Simulation summary

Within HSEsol, Mg₈Cd₇GeSe₈S₈ (space group Cm) is found to have a computed band gap of 1.85 eV.
HoCu₄Al₈ (space group I4/mmm) was studied in r2SCAN+rVV10, where its bulk modulus equals 117 GPa.
HgSbAs (space group R3m) was studied in r2SCAN+rVV10 (remark: with most of the surface rearranged), where its elongation of the equilibrium shape equals 1, its flatness of the equilibrium shape equals 1.647, its share of the equilibrium shape on its main form of face equals 34 %, its mean surface energy of the equilibrium shape equals 0.34 J/m² and its formation energy of a 5 nm particle equals 0.150 eV per atom.
Interstitial Ni in SbAs3Te6 (space group P21/m) was studied in r2SCAN+rVV10, against HSE06's band edges, where its defect's donor level, below the conduction-band bottom equals 0.47 eV and its defect's deepest level, from the nearer band edge equals 0.20 eV.
ordered HgI₁.₇₅Br₀.₂₅ (space group P1̄) was studied in r2SCAN+rVV10, where its density equals 6.22 g/cm³, its energy above competing phases equals 10 meV/atom and its cohesive energy equals 1.57 eV/atom.
Within r2SCAN+rVV10, SrInSnH (space group P3m1) is found to have a magnetic moment of 0.00 μB per atom.
Within HSE06+D3, CuPt-ordered GaAlAs2 (space group R3m) is found to have a computed least direct gap of 1.93 eV, a density of 4.63 g/cm³ and an energy above competing phases of 4 meV/atom.
Within DFT (r2SCAN), BSb (space group F-43m) is found to have a bulk modulus of 105 GPa.
Within DFT (r2SCAN), Y₂CTe (space group P6₃/mmc) is found to have a bulk modulus of 92 GPa.
TmBiTe₃ (space group P2₁/m) was studied in r2SCAN+D4, where its volume equals 35.0 Å³ per atom.
Within r2SCANh, tetravanadium heptoxide (V₄O₇) (space group P1̄) is found to have a largest atomic moment of 1.44 μB, a magnetisation of 0.63 T and a lead of parallel spins over the best other order of 2 meV per magnetic atom.
Within DFT (r2SCAN), CuZr₁₂Sn₃O₃₂ (space group I4̄3m) is found to have a largest atomic moment of 1.05 μB, a magnetisation of 0.00 T and a lead of parallel spins over the best other order of -9 meV per magnetic atom.
The (100) surface of beta-BiFeO3 (space group Pnma) was studied in band alignment (HSE06, as a correction to r2SCAN+U+rVV10) (remark: about 0.4 eV more on a face of like energy), where its barrier for electrons from CdTe by HSE06 at the most stable face equals 0.71 eV.
Within r2SCANh, Ag₄Ga₃Cr(SO₄)₈ (space group C2/m) is found to have a density of 4.10 g/cm³ and an energy above competing phases of 0 meV/atom.
Within r2SCAN+U, a (101̄0) slab of SrBiFeTiO₆ (space group R3) (on: anion) is found to have an adsorption energy of H on an anion of -1.47 eV.
Ag₈Cd₄CoSn₃Se₁₂S₄ (space group Cm) was studied in r2SCAN+rVV10, where its bulk modulus equals 54 GPa.
Tb₃Si₂S₈I (space group C2/c) was studied in r2SCAN+rVV10, where its formation energy equals -1.66 eV per atom.
Within an optimally tuned hybrid (PBE-based), beryllium diphosphide (BeP₂) (space group C2/c) is found to have a computed excess of the least direct gap over the band gap, by the optimally tuned hybrid of 0.10 eV, a tuned share of exact exchange at short range of 23.8 % and a spread of the Wannier function that it's tuned on of 2.58 Å².
zirconium tin carbide MAX phase (space group P6₃/mmc) was studied in DFT (r2SCAN), where its volume equals 18.1 Å³ per atom.
Cu2MgSiSe2S2 (space group C2) was studied in hybrid DFT (HSE06), where its computed band gap equals 2.48 eV.
Na₂AlRhO₄ (space group C2/m) was studied in hybrid DFT (HSE06), where its computed least direct gap equals 3.68 eV.
A (110) slab of Co₇Ir₃ (space group Amm2) was studied in DFT (r2SCAN), where its work function equals 4.67 eV.
Within DFT (r2SCAN), Sr₁₂Ga₁₄O₃₃ (space group I4̄) is found to have a density of 4.23 g/cm³, an energy above competing phases of 37 meV/atom and a cohesive energy of 5.16 eV/atom.
Within DFT-PBEsol, Sm3SbO7 (space group Cmcm) is found to have a density of 7.44 g/cm³.